Formula, Case, Theory, Remark, Bader charge of the kicked Ge (before the kick) [e], Mean Bader charge of the Ge bonded to it (before the kick) [e]
pristine Ge(100) in the p(2×2) buckled-dimer reconstruction after an uptake of 6.3 O atoms nm⁻², "recoil ejection of GeO from the surface, kick along the outward normal to the group GeO as a whole with ligands that it shared with its neighbours, which has 1 Ge-O and 1 O-Ge bonds to the surface and whose Ge is outermost, 1.28 nm² cell at 0 K", DFT-r2SCAN, Bader's method divides the host's own bonds unreliably, 1.22, 1.66